Computed values

r²SCAN+rVV10 gives the band of the symmetric Ge-H stretch of GeH3 bonded to Si (one mode per cell) at the reacting site before the step GeH3* → GeH* + H2(g) (at two bonded surface atoms (Si-GeH3 and Si-H)) on Si(110) surface with all other sites capped by H (1.3 nm² cell) an ω_harm of 2112 cm⁻¹, a band position with Morse anharmonic correction of 2034 cm⁻¹ and a harmonic vibrational frequency upon H-to-D isotopic substitution of 1498 cm⁻¹.
r²SCAN+rVV10 predicts that the band of the bend of OH bonded to Si (mixed with the rock of CH3 bonded to N; the highest in wavenumber of 3 such; one mode per cell) at the reacting site after the step O-H* + HfCp(NMe2)3 → O-Hf(C5H5)(NMe2)2* + HNMe2 on α-cristobalite SiO2(101) with a single-silanol density of 4.9 nm⁻² (1.6 nm² cell) (remark: such values missed their lab check in r2SCAN+rVV10; the product may have lower forms) has an ω_harm of 1186 cm⁻¹.
PBEsol predicts that the band of the antisymmetric deformation of CH3 bonded to Si (4 modes per cell) at the reacting site after the step N-H* + SiMe2(NMe2)2 → N-SiMe2(NMe2)* + HNMe2 on β-phase Si3N4 (0001) surface with areal densities of 6.0 NH2/nm² and 6.0 NH/nm² (1.5 nm² cell) (remark: such values missed their lab check in r2SCAN+rVV10; the product may have lower forms) has an intensity-weighted mean harmonic frequency of 1386 cm⁻¹.